GaLuY₆O in F-43m by SevenNet-l3i5 (machine-learned potential) -> Voigt–Reuss–Hill shear modulus 12.62 GPa, E_VRH 34.47 GPa, highest Γ-point phonon frequency of the simulation cell 299.3 1/cm, ΔE_mix vs. Fm-3m Y₆Ga₂O and Fm-3m Y₆Lu₂O 39.86 meV atom⁻¹, Poisson's ratio (Voigt–Reuss–Hill average) 0.366, isotropic aggregate VP 3.222 km/s
Ra₂TeH₂ in I4/mmm by HSE06 -> Voigt–Reuss–Hill shear modulus 16.23 GPa, E_VRH 41.18 GPa, elastic stiffness c11 63.88 GPa, elastic stiffness c12 12.16 GPa, elastic stiffness c13 18.13 GPa, elastic stiffness c33 44.14 GPa
Ga₆InAlAs₂Sb₆ in Cm by PET-MAD-S 1.6 (machine-learned potential) -> Voigt–Reuss–Hill shear modulus 29.37 GPa, E_VRH 73.92 GPa, highest Γ-point phonon frequency of the simulation cell 320.4 1/cm, ΔE_mix vs. P3m1 InGa₃AsSb₃ and P3m1 AlGa₃AsSb₃ 0.481 meV atom⁻¹, Poisson's ratio (Voigt–Reuss–Hill average) 0.259, empirically estimated Vickers hardness 4.435 GPa
PdRuCr₂Nb₄ in Pm by PET-OMat-S (machine-learned potential) -> Voigt–Reuss–Hill shear modulus 84.77 GPa, E_VRH 223.1 GPa, highest Γ-point phonon frequency of the simulation cell 323.4 1/cm, ΔE_mix vs. Pm-3 Cr₆RuPd and Pm-3 Nb₆RuPd 60.20 meV atom⁻¹, Poisson's ratio (Voigt–Reuss–Hill average) 0.316, isotropic aggregate VP 5.937 km/s
Al₃In₂P₅ in R3m by PET-OMAD-S (machine-learned potential) -> Voigt–Reuss–Hill shear modulus 36.28 GPa, E_VRH 93.70 GPa, Poisson's ratio (Voigt–Reuss–Hill average) 0.291, empirically estimated Vickers hardness 5.479 GPa, isotropic aggregate VP 5.968 km/s, aggregate shear-wave velocity VS 3.239 km/s
PbCaTeS in P4/mmm by MACE-MPA-0 (machine-learned potential) -> Voigt–Reuss–Hill shear modulus 23.23 GPa, E_VRH 59.39 GPa, elastic stiffness c11 73.77 GPa, elastic stiffness c12 37.78 GPa, elastic stiffness c13 20.73 GPa, elastic stiffness c33 96.35 GPa
AlInSe₃ in Cc by PET-OMat-S (machine-learned potential) -> Voigt–Reuss–Hill shear modulus 13.79 GPa, E_VRH 34.24 GPa, highest Γ-point phonon frequency of the simulation cell 382.3 1/cm, Poisson's ratio (Voigt–Reuss–Hill average) 0.241, isotropic aggregate VP 3.028 km/s, aggregate shear-wave velocity VS 1.768 km/s
GaCd₂AgO₄ in I-42m by SevenNet-l3i5 (machine-learned potential) -> Voigt–Reuss–Hill shear modulus 20.43 GPa, E_VRH 57.29 GPa, elastic stiffness c11 123.5 GPa, elastic stiffness c12 97.65 GPa, elastic stiffness c13 88.71 GPa, elastic stiffness c33 97.47 GPa
Ga₇In₂BN₁₀ in P1 by PET-OMat-S (machine-learned potential) -> Voigt–Reuss–Hill shear modulus 97.11 GPa, E_VRH 243.2 GPa, highest Γ-point phonon frequency of the simulation cell 786.2 1/cm, ΔE_mix vs. Cm InGa₄N₅ and Cm InB₄N₅ 50.12 meV atom⁻¹, Poisson's ratio (Voigt–Reuss–Hill average) 0.252, isotropic aggregate VP 6.923 km/s
Sn₂Au₃Ge₂ in C2/m by PET-OMat-S (machine-learned potential) -> Voigt–Reuss–Hill shear modulus 9.49 GPa, E_VRH 27.04 GPa, Poisson's ratio (Voigt–Reuss–Hill average) 0.425, isotropic aggregate VP 2.657 km/s, aggregate shear-wave velocity VS 0.959 km/s, Debye characteristic temperature from elastic data 115.1 K
RuLaNAs in P4/nmm by PET-OMat-S (machine-learned potential) -> Voigt–Reuss–Hill shear modulus 64.07 GPa, E_VRH 166.6 GPa, elastic stiffness c11 189.1 GPa, elastic stiffness c12 89.17 GPa, elastic stiffness c13 115.8 GPa, elastic stiffness c33 256.8 GPa
GaIn₃As₂Sb₂ in C2/m by PET-MAD-S 1.6 (machine-learned potential) -> Voigt–Reuss–Hill shear modulus 26.86 GPa, E_VRH 69.08 GPa, Poisson's ratio (Voigt–Reuss–Hill average) 0.286, isotropic aggregate VP 3.616 km/s, aggregate shear-wave velocity VS 1.980 km/s, Debye characteristic temperature from elastic data 226.4 K